compound; symmetry; method; remark; result
Au(001)–Mo₂C(111) interface; -; r²SCAN+rVV10; -; "work of interfacial separation per unit area 3.07 J m⁻²; work of adhesion (limited to the metal's work of cohesion) 2.79 J m⁻²; wetting angle 0 deg; interfacial distance 1.33 Å"
In₀.₅₆₂₅Ga₀.₄₃₇₅As₀.₅P₀.₅/GaAs heterojunction grown on GaAs(001); -; HSE06 + SOC; -; "conduction band offset Ec(GaAs) − Ec(In₀.₅₆₂₅Ga₀.₄₃₇₅As₀.₅P₀.₅) 0.147 eV; valence band offset Ev(In₀.₅₆₂₅Ga₀.₄₃₇₅As₀.₅P₀.₅) − Ev(GaAs) -0.0783 eV; theoretical energy gap of In₀.₅₆₂₅Ga₀.₄₃₇₅As₀.₅P₀.₅ 1.24 eV; theoretical energy gap of GaAs 1.30 eV"
R3̄ BaSnF₆(011̄2)/Fm3̄m CaO(100) stack, coincidence cell 2; -; r²SCAN+rVV10; -; "interface separation energy 0.402 J m⁻²; shortest interfacial contact distance 2.24 Å; interface dipole potential 0.995 eV"
Au(111) on Ta2O5(100) (B-type pentoxide structure); -; r²SCAN+rVV10; this method failed a lab check: a work of adhesion's change between two substrates; "work of interfacial separation per unit area 0.590 J m⁻²; work of adhesion (limited to the metal's work of cohesion) 0.594 J m⁻²; wetting angle 121 deg"
I-42m Cu2WS4(001) on Cmcm Ta3N5(110); -; r²SCAN+rVV10; -; "interface separation energy 0.425 J m⁻²; shortest interfacial contact distance 2.83 Å; interface dipole potential -0.552 eV"
P3̄1c Ti₆O(101̄1)/C2/m CuAl(112̄) stack; -; r²SCAN+rVV10; -; "interface separation energy 3.67 J m⁻²; shortest interfacial contact distance 2.40 Å; work function of Ti₆O minus that of CuAl -0.771 eV"
Pd(001)–Bi₂O₃(010) interface; -; r²SCAN+rVV10 with HSE06 band edges; -; n-type Schottky barrier 1.67 eV
Pm3̄m BaSnO₃(100) with an I4/mmm Ca₄P₂O(101) overlayer, coincidence cell 3; -; r²SCAN+rVV10 with HSE06 band edges; -; "valence band offset Ev(Ca₄P₂O) − Ev(BaSnO₃) 2.29 eV; conduction band offset Ec(Ca₄P₂O) − Ec(BaSnO₃) 1.74 eV"
P6/mmm YSi₂(101̄0)/Pa3̄ RuS₂(100) stack; -; r²SCAN+rVV10; -; "shortest interfacial contact distance 2.17 Å; interface dipole potential 0.185 eV"
Im3̄m Na(110)/I4/mcm Ta₅Si₃(211) stack, coincidence cell 2; -; r²SCAN+rVV10; -; "interface separation energy 1.44 J m⁻²; shortest interfacial contact distance 2.83 Å; work function of Na minus that of Ta₅Si₃ -1.53 eV"
P6₃/mmc Zr(0001)/P6/mmm YCu₅(0001) stack; -; r²SCAN+rVV10; -; "interface separation energy 3.44 J m⁻²; shortest interfacial contact distance 2.54 Å; work function of Zr minus that of YCu₅ -0.263 eV"
Pm3̄m TiRu(100)/Pbam Bi₂Al₄O₉(010) stack; -; r²SCAN+rVV10; -; "shortest interfacial contact distance 1.86 Å; interface dipole potential 0.730 eV"
cadmium polonide; F4̄3m; HSE06; -; theoretical smallest direct gap 0.18 eV
P63/mmc Tc(10-10) on I4/mmm Ba4Sb2O(001); -; r²SCAN+rVV10; this method failed a lab check: work of separation; interface separation energy 1.47 J m⁻²
Pca2₁ HfO₂(110) with an I4̄2d CuAlS₂(110) overlayer, coincidence cell 2; -; r²SCAN+rVV10 with HSE06 band edges; -; "valence band offset Ev(CuAlS₂) − Ev(HfO₂) 2.87 eV; conduction band offset Ec(CuAlS₂) − Ec(HfO₂) -0.0384 eV"
R3̄m Ba₃V₂O₈(011̄2)/F4̄3m InSb(110) stack; -; r²SCAN+rVV10; -; "interface separation energy 0.445 J m⁻²; shortest interfacial contact distance 2.17 Å; interface dipole potential -1.24 eV"
Pm3̄m LaMg(110)/R3m InSe(0001) stack, coincidence cell 2; -; r²SCAN+rVV10; this method failed a lab check: work of separation; interface separation energy 1.57 J m⁻²
Im3̄m Nb(111)/R3̄ MnTiO₃(0001) stack; -; r²SCAN+rVV10; -; "shortest interfacial contact distance 2.15 Å; interface dipole potential 0.872 eV"
Fm3̄m Al(110)/Fm3̄m LaH₂(111) stack; -; r²SCAN+rVV10; -; "interface separation energy 1.36 J m⁻²; shortest interfacial contact distance 1.90 Å; work function of Al minus that of LaH₂ 1.59 eV"
R-3m KYS2(10-14) on P4mm BaTiO3(110), fit 2; -; r²SCAN+rVV10; -; "interface separation energy 1.01 J m⁻²; shortest interfacial contact distance 2.20 Å; interface dipole potential 0.599 eV"
Re(0001)–tetragonal zirconia-type ZrO₂(101) interface; -; r²SCAN+rVV10; this method failed a lab check: a work of adhesion's change between two substrates; "work of interfacial separation per unit area 1.55 J m⁻²; work of adhesion (limited to the metal's work of cohesion) 1.55 J m⁻²; wetting angle 121 deg"
Pm3̄m RuAl(100)/Fmmm Rb₂P₃(111) interface; -; r²SCAN+rVV10 with HSE06 band edges; this method failed a lab check: a barrier's change between two metals on one substrate; "n-type Schottky barrier 0.297 eV; p-type Schottky barrier 1.06 eV"
PbSnO₃/SrTi₀.₂₅Zr₀.₇₅O₃ heterojunction grown on PbSnO₃(001); -; a dielectric-dependent hybrid + SOC; this method failed a lab check: barrier for electrons; conduction band offset Ec(SrZr₀.₇₅Ti₀.₂₅O₃) − Ec(PbSnO₃) 0.851 eV
Fm3̄m ScSb(100)/R32 Ni₃Se₂(101̄1) stack; -; r²SCAN+rVV10; -; "interface separation energy 1.42 J m⁻²; shortest interfacial contact distance 2.59 Å; work function of ScSb minus that of Ni₃Se₂ -0.319 eV"